{"formula": "Sc₃Mo₄(100)", "sg": "#139", "case": "6.3 Å film", "xc": "BEEF-vdW", "remark": "doubtful: it includes the strain energy of another functional's geometry", "surface energy per unit area [J/m^2]": 2.17}
{"formula": "Ni₃Cu₇(100)", "sg": "#12", "case": "12.4 Å film", "xc": "GGA-PBEsol", "surface energy per unit area [J/m^2]": 2.38}
{"formula": "rutile vanadium dioxide(001)", "sg": "#136", "case": "7.0 Å film", "xc": "LDA", "remark": "doubtful: it includes the strain energy of another functional's geometry", "surface energy per unit area [J/m^2]": 1.74}
{"formula": "InAl₃PAs₃(11-20)", "sg": "#160", "case": "10.1 Å film", "xc": "r2SCAN+SOC", "remark": "doubtful: it includes the strain energy of another functional's geometry", "surface energy per unit area [J/m^2]": 0.81}
{"formula": "Au₂AgAl(110)", "sg": "#123", "case": "4.4 Å film", "xc": "HISS", "remark": "doubtful: it includes the strain energy of another functional's geometry", "surface energy per unit area [J/m^2]": 1.00}
{"formula": "KCrOsO₆(11-20)", "sg": "#149", "case": "5.1 Å film", "xc": "MACE-MPA-0 (machine-learned potential)", "remark": "not the ground state", "surface energy per unit area [J/m^2]": 0.35}
{"formula": "HfGe2", "sg": "Cmcm", "case": "(100) surface, 9.5 Å film", "xc": "WC", "remark": "doubtful: it includes the strain energy of another functional's geometry", "surface energy per unit area [J/m^2]": 1.78}
{"formula": "Au₂Sn(101)", "sg": "#139", "case": "13.6 Å film", "xc": "SOGGA", "surface energy per unit area [J/m^2]": 0.91}
{"formula": "LaNiCuSi2", "sg": "I-4m2", "case": "(100) surface, 8.2 Å film", "xc": "AM05", "remark": "doubtful: it includes the strain energy of another functional's geometry", "surface energy per unit area [J/m^2]": 1.76}
{"formula": "Pb₃SeTe₂(010)", "sg": "#59", "case": "9.5 Å film", "xc": "GGA-PBEsol", "surface energy per unit area [J/m^2]": 0.25}
{"formula": "L12 Fe₃Ni(111)", "case": "8.0 Å film", "xc": "SevenNet-l3i5 (machine-learned potential)", "surface energy per unit area [J/m^2]": 1.46}
{"formula": "Nb2PdAl3", "sg": "P63/mmc", "case": "(10-10) surface, 13.5 Å film", "xc": "MACE-MPA-0 (machine-learned potential)", "surface energy per unit area [J/m^2]": 1.85}
{"formula": "V₂MoO₆(100)", "sg": "#136", "case": "9.3 Å film", "xc": "GGA-PBEsol", "surface energy per unit area [J/m^2]": 0.87}
{"formula": "V₂GaC(11-20)", "sg": "#160", "case": "7.2 Å film", "xc": "r²SCAN", "remark": "doubtful: it includes the strain energy of another functional's geometry", "surface energy per unit area [J/m^2]": 2.80}
{"formula": "WPd₈(110)", "sg": "#139", "case": "11.6 Å film", "xc": "SevenNet-0 (machine-learned potential)", "surface energy per unit area [J/m^2]": 1.25}
{"formula": "MgYAu₂Zn₂(11-20)", "sg": "#164", "case": "8.9 Å film", "xc": "HSE", "remark": "doubtful: it includes the strain energy of another functional's geometry", "surface energy per unit area [J/m^2]": 1.15}
{"formula": "K2NiO2", "sg": "I4/mmm", "case": "(110) surface, 5.5 Å film", "xc": "PET-OMat-S (machine-learned potential)", "surface energy per unit area [J/m^2]": 0.21}
{"formula": "Sc₃Pt₂In(101)", "sg": "#123", "case": "12.6 Å film", "xc": "vdW-DF2", "remark": "doubtful: it includes the strain energy of another functional's geometry", "surface energy per unit area [J/m^2]": 1.11}
{"formula": "Ti₂CuAl₄(11-20)", "sg": "#160", "case": "7.0 Å film", "xc": "EAM (force field)", "surface energy per unit area [J/m^2]": 1.25}
{"formula": "Hf₂Pd₃In(10-10)", "sg": "#164", "case": "8.0 Å film", "xc": "SevenNet-0 (machine-learned potential)", "surface energy per unit area [J/m^2]": 1.15}
{"formula": "Pt₂Cu(001)", "sg": "#139", "case": "22.3 Å film", "xc": "SCAN+rVV10", "remark": "doubtful: it includes the strain energy of another functional's geometry", "surface energy per unit area [J/m^2]": 2.43}
{"formula": "ZrNiGe(10-10)", "sg": "#186", "case": "10.6 Å film", "xc": "HSE", "remark": "doubtful: it includes the strain energy of another functional's geometry", "surface energy per unit area [J/m^2]": 2.38}
{"formula": "SrPd2Sb2", "sg": "P4/nmm", "case": "(100) surface, 13.9 Å film", "xc": "r²SCAN", "surface energy per unit area [J/m^2]": 0.70}
{"formula": "CaZnAl(100)", "sg": "#44", "case": "4.5 Å film", "xc": "GGA-PBEsol", "surface energy per unit area [J/m^2]": 1.05}
{"formula": "TiAgCuAl(110)", "sg": "#99", "case": "4.0 Å film", "xc": "r²SCAN", "surface energy per unit area [J/m^2]": 1.59}
{"formula": "Ti5Ru3", "sg": "P4/mmm", "case": "(110) surface, 10.8 Å film", "xc": "LDA", "remark": "doubtful: it includes the strain energy of another functional's geometry", "surface energy per unit area [J/m^2]": 2.67}
{"formula": "CaPtCuGa₂(100)", "sg": "#119", "case": "8.2 Å film", "xc": "r²SCAN", "surface energy per unit area [J/m^2]": 1.00}
{"formula": "Lu₂O₂Se (lutetium oxyselenide)", "sg": "#164", "case": "(11-20) facet, 3.7 Å film", "xc": "PET-MAD-S 1.6 (machine-learned potential)", "surface energy per unit area [J/m^2]": 1.14}
{"formula": "Ta4NbW5", "sg": "P4/mmm", "case": "(101) surface, 9.4 Å film", "xc": "HSE", "remark": "doubtful: it includes the strain energy of another functional's geometry", "surface energy per unit area [J/m^2]": 3.66}
{"formula": "Ag₄Cu(001)", "sg": "#129", "case": "19.1 Å film", "xc": "PET-OMat-S (machine-learned potential)", "surface energy per unit area [J/m^2]": 0.83}
{"formula": "SrRuPF", "sg": "P4/nmm", "case": "(100) surface, 8.0 Å film", "xc": "HSE", "remark": "doubtful: it includes the strain energy of another functional's geometry", "surface energy per unit area [J/m^2]": 1.29}
{"formula": "BaMnP2Se8", "sg": "P-3", "case": "(11-20) surface, 9.1 Å film", "xc": "r2SCAN+rVV10", "remark": "doubtful: it includes the strain energy of another functional's geometry", "surface energy per unit area [J/m^2]": 0.32}